Simulation summary

* KLiNb2O6 (No. 146): PBE electron effective mass 0.90 m_0
* Ga2AlPAs2 (P3m1), -0.5% biaxial strain in the (0001) plane: PBE lattice strain perpendicular to the (0001) planes 0.222 %